Formula, Space group, Case, Theory, Result
rock-salt scandium bismuthide, -, -, "PBEsol, quasi-harmonic to first order", average linear thermal expansion coefficient from 300 to 1000 K calculated with PBEsol 12.3 ×10⁻⁶ K⁻¹; orientationally averaged linear TEC α at room temperature (GGA-PBEsol) 11.9 ×10⁻⁶ K⁻¹; GGA-PBEsol mean Grüneisen coefficient at room temperature 1.49
RbAgTe, P63/mmc, -, r2SCAN+rVV10, calculated band-gap energy 0.93 eV
LuPdIn, P-62m, -, "r2SCAN, from the optical spectrum", conduction-electron plasma energy 4.06 eV
Ba2BeSi3, Imm2, -, r2SCAN+rVV10, total magnetic moment per atom 0.00 Bohr magnetons per atom
BaCu2As2, I4/mmm, "wavelength: 633, thickness: 10", "r2SCAN, from the optical spectrum", conduction-electron plasma energy 4.11 eV
ZnGa2TiN4, P21, -, r2SCAN, enthalpy of formation -0.84 eV/atom
ordered Ga0.5Al0.5N, P3m1, -, HSE06, average volume per atom 10.9 Å³/atom
(NF3)(BrF5), Cm, -, HSE06, calculated smallest direct gap 5.68 eV
CsVTeO6, C2, -, "HSE06, of the electrons alone, at long wavelengths", refractive index n 2.043; birefringence 0.097
Cs2AuC6, P-3m1, "wavelength: 633, thickness: 10", "PBE, for the best-conducting or the mean polarisation", lowest plasmon energy (best-conducting or mean polarization) 1.75 eV
Cu2BrCl, P-4m2, -, the Wannier-Mott model (on r2SCAN's masses and permittivity), Wannier–Mott exciton Rydberg energy Ry* 0.104 eV; effective Bohr radius of the Mott-Wannier exciton 14.3 Å
SmBiNb2O8, C2, -, "r2SCAN, of the electrons alone, at long wavelengths", refractive index n 2.293; birefringence 0.162